We ran r2SCAN meta-GGA on neutral Ir on the Ca site (IrCa) in Sr2Ca6IrPd intermetallic in Fm-3m, #225 (40-atom cell, from the pure elements) and found that its defect formation energy is 0.41 eV.
When neutral In on the Ti site (InTi) (next to 4 In and 4 Ti) in Ti3In intermetallic in Fm-3m, #225 (32-atom cell, Ti-rich) is calculated with BEEF-vdW (remark: doubtful: it includes the strain energy of another functional's geometry), the defect formation energy is 0.64 eV.
When the neutral Se vacancy (VSe) (site 4 of 4) in Pt2SSe2Te in Pm, #6 (24-atom cell, from the pure elements) is calculated with PET-MAD-S 1.6 (machine-learned potential) (remark: doubtful: it includes the strain energy of another functional's geometry), the defect formation energy is 2.27 eV.
We ran HSE06 hybrid DFT on neutral N on the C site (NC) in Hf3C2N in P-3m1, #164 (54-atom cell, from the pure elements) (remark: doubtful: it includes the strain energy of another functional's geometry) and found that its defect formation energy is -1.55 eV.
We ran r²SCAN+rVV10 on a neutral native Se interstitial (Se_i) in MoWSe3Te in Pmm2, #25 (24-atom cell, from the pure elements) (remark: doubtful: the cells may differ in a second way, such as a distortion that only some of them made, so their differences needn't come from the stated change) and found that its defect formation energy is 2.76 eV.
We ran PET-OMat-S (machine-learned potential) on the neutral P vacancy (VP) (5-fold site) in Cu4Sr2GeP3 in P-4m2, #115 (40-atom cell, from the pure elements) and found that its defect formation energy is 2.32 eV.
When a neutral Ga vacancy (7-fold site) in Ba4Ga2O in P21/m (28-atom cell, from the pure elements) is calculated with HSE06 hybrid DFT (remark: doubtful: it includes the strain energy of another functional's geometry), the defect formation energy is 1.20 eV.
When a neutral Zn vacancy (site 4 of 7) in HgZn7S4Te4 in P3m1 (48-atom cell, from the pure elements) is calculated with PBEsol+D3(BJ) (remark: doubtful: it includes the strain energy of another functional's geometry), the defect formation energy is 1.57 eV.
We ran HSE06+D3(BJ) on a neutral native I interstitial (I_i) in ruthenium iodide RuI3 in P63/mcm, #193 (24-atom cell, I-rich) (remark: doubtful: it includes the strain energy of another functional's geometry) and found that its defect formation energy is 0.09 eV.
We ran optB88-vdW on neutral Ru on the Ir site (RuIr) in magnesium ruthenium iridium germanide MgRuIrGe in F-43m, #216 (32-atom cell, from the pure elements) (remark: doubtful: it includes the strain energy of another functional's geometry) and found that its defect formation energy is 0.65 eV.
We ran PET-MAD-S 1.6 (machine-learned potential) on a neutral native Y interstitial (Y_i) in yttrium silicide Y3Si4 in Cmcm, #63 (28-atom cell, Si-rich) and found that its defect formation energy is 4.02 eV.
When a neutral native Eu interstitial (Eu_i) in monazite-type EuPO4 (24-atom cell, from the pure elements) is calculated with DFT (PBEsol), the defect formation energy is -2.58 eV.
We ran SevenNet-l3i5+D3(BJ) (machine-learned potential) on a neutral F interstitial in CdZnO2 in Cmmm (32-atom cell, from the pure elements) and found that its defect formation energy is -2.04 eV.
When neutral Mn on the Cr site (MnCr) in Cr2MnTeO8 in Cmmm, #65 (24-atom cell, from the pure elements) is calculated with DFT (PBEsol) (remark: not the ground state), the defect formation energy is 0.74 eV.
We ran DFT (PBEsol) on the neutral Ta vacancy (Vac_Ta) (site 3 of 3) in Ta3V4Sn intermetallic in P4/mmm, #123 (32-atom cell, from the pure elements) and found that its defect formation energy is 3.15 eV.
We ran DFT (PBEsol) on a neutral native Ta interstitial (Ta_i) in titanium tantalum niobium carbide Ti3Ta4NbC4 in P3m1, #156 (48-atom cell, from the pure elements) and found that its defect formation energy is 4.28 eV.
When neutral Y on the Al site (YAl) in Y3FeAl3Sn2 intermetallic in P-62m, #189 (27-atom cell, from the pure elements) is calculated with DFT (PBEsol), the defect formation energy is 1.00 eV.
We ran HSE06 hybrid DFT on a neutral native Pd interstitial (Pd_i) in LaPdGa intermetallic in P-6m2, #187 (36-atom cell, from the pure elements) (remark: doubtful: it includes the strain energy of another functional's geometry) and found that its defect formation energy is -0.16 eV.
We ran SG4 on a neutral native Cl interstitial (Cl_i) in lanthanum indium chloride La4InCl5 in P-1, #2 (30-atom cell, from the pure elements) (remark: doubtful: it includes the strain energy of another functional's geometry) and found that its defect formation energy is -2.88 eV.
We ran HSE06 hybrid DFT on the neutral Cd vacancy (VCd) (site 1 of 2) in ZnCd3S2Se2 in Cmm2, #35 (32-atom cell, from the pure elements) (remark: doubtful: it includes the strain energy of another functional's geometry) and found that its defect formation energy is 4.72 eV.
We ran SOGGA on the neutral Rh vacancy (VRh) (site 2 of 3) in WRh3 intermetallic in C2/m, #12 (32-atom cell, Rh-rich) (remark: doubtful: it includes the strain energy of another functional's geometry) and found that its defect formation energy is 3.36 eV.
We ran SG4 on neutral Zr on the Ta site (ZrTa) in zirconium tantalum nitride Zr3TaN4 in R-3m, #166 (32-atom cell, from the pure elements) (remark: doubtful: it includes the strain energy of another functional's geometry) and found that its defect formation energy is -1.73 eV.
We ran DFT-LDA on neutral Se on the S site (SeS) (site 2 of 2) in W2SSe3 in P3m1, #156 (48-atom cell, from the pure elements) (remark: doubtful: it includes the strain energy of another functional's geometry) and found that its defect formation energy is 0.50 eV.
When the neutral La vacancy (VLa) (next to 3 As, 1 Bi and 2 Sb) in La4As2SbBi in P2/m, #10 (32-atom cell, from the pure elements) is calculated with HSE06 hybrid DFT (remark: doubtful: it includes the strain energy of another functional's geometry), the defect formation energy is 5.77 eV.